Calculated properties

[transition-state theory on optB88-vdW//r2SCAN+rVV10] Ru (0001), bare, HfCl4 adsorbed on a full inhibitor layer of N,N-dimethylaniline (bound by PhNMe2 → C8H10N* + ½ H2; 1.9 per nm²), 1.57 nm² periodic slab, gas held at 10 Pa (remark: not checked against measurements; with estimated vibrations): log10 θ_eq of the intact molecule at 250 °C, neglecting reactions = -6.8
[transition-state theory on r2SCAN+rVV10] a-TiO₂ (4.1 OH/nm²), tricarbonyl(trimethylenemethane)ruthenium adsorbed on a full inhibitor layer of acetylacetone (enol) (bound by Hacac + OH* → C5H7O2* + H2O; 2.0 per nm²), 1.46 nm² periodic slab, gas held at 10 Pa (remark: not checked against measurements; one patch of a glass that a learned potential made; with estimated vibrations): log10 θ_eq of the intact molecule at 250 °C, neglecting reactions = -6.4
[transition-state theory on rev-vdW-DF2//r2SCAN+rVV10] W (110), bare, Mo(CO)6 adsorbed on a full inhibitor layer of ethanol (bound by EtOH → C2H5O* + ½ H2; 6.7 per nm²), less one molecule per cell,, 1.48 nm² periodic slab, gas held at 10 Pa (remark: not checked against measurements; the reference layer relaxed to a lower form; with estimated vibrations): log10 θ_eq of the intact molecule at 250 °C, neglecting reactions = -10.9
[transition-state theory on rev-vdW-DF2//r2SCAN+rVV10] a-HfO₂ (6.7 OH/nm²), tetrakis(ethylmethylamido)hafnium adsorbed on a full inhibitor layer of acetic acid (bound by AcOH + OH* → C2H3O2* + H2O; 6.7 per nm²), less one molecule per cell,, 1.19 nm² periodic slab, gas held at 10 Pa (remark: not checked against measurements; crowded by its periodic images; one patch of a glass that a learned potential made; with estimated vibrations): log10 θ_eq of the intact molecule at 250 °C, neglecting reactions = -13.8
[transition-state theory on r2SCAN+rVV10] bare Cu(111), tetrakis(tert-butoxo)hafnium adsorbed on a full inhibitor layer of pyridine (bound by pyridine → C5H4N* + ½ H2; 4.7 per nm²), 1.48 nm² cell, gas at 10 Pa (remark: not checked against measurements; with estimated vibrations): log10 θ_eq of the intact molecule at 250 °C, neglecting reactions = -9.4
[transition-state theory on r2SCAN+rVV10] amorphous SiO2 with 4.1 OH per nm², (1-ethyl-1,4-cyclohexadiene)(ethylbenzene)ruthenium adsorbed on a full inhibitor layer of (dimethylamino)trimethylsilane (bound by SiMe3(NMe2) + H* → SiC3H9* + C2H7N; 2.8 per nm²), 1.45 nm² cell, gas at 10 Pa (remark: not checked against measurements; crowded by its periodic images; one patch of a glass that a learned potential made; the slab has a lower form; with estimated vibrations): log10 θ_eq of the intact molecule at 250 °C, neglecting reactions = -10.0
[transition-state theory on HSE06-D3(BJ)//r2SCAN+rVV10] a-Al₂O₃ (7.2 OH/nm²), MoO2Cl2 adsorbed on a full inhibitor layer of dichlorodimethylsilane (bound by SiMe2Cl2 + H* → SiC2H6Cl* + HCl; 3.6 per nm²), less one molecule per cell,, 1.11 nm² periodic slab, gas held at 10 Pa (remark: not checked against measurements; one patch of a glass that a learned potential made; the slab has a lower form; with estimated vibrations): log10 θ_eq of the intact molecule at 400 °C, neglecting reactions = -7.1
[transition-state theory on optB88-vdW//r2SCAN+rVV10] clean TiN(100), hexanethiol adsorbed, 1.16 nm² periodic slab, gas held at 10 Pa (remark: not checked against measurements; crowded by its periodic images): log10 θ_eq of the intact molecule at 250 °C, neglecting reactions = -2.3
[transition-state theory on r2SCAN+rVV10] bare Mo(110), bis(tert-butylimido)bis(dimethylamido)molybdenum adsorbed on a full inhibitor layer of acetylacetone (enol) (bound by Hacac → C5H7O2* + ½ H2; 3.3 per nm²), less one molecule per cell,, 1.54 nm² cell, gas at 10 Pa (remark: not checked against measurements; with estimated vibrations): log10 θ_eq of the intact molecule at 250 °C, neglecting reactions = -7.4
[transition-state theory on HSE06-D3(BJ)//r2SCAN+rVV10] a-Si₃N₄ slab terminated by NH₂ (4.3 nm⁻²) and NH (4.3 nm⁻²), AsH3 adsorbed, 1.16 nm² periodic slab, gas held at 10 Pa (remark: not checked against measurements; one patch of a glass that a learned potential made; the slab has a lower form): log10 θ_eq of the intact molecule at 250 °C, neglecting reactions = -6.7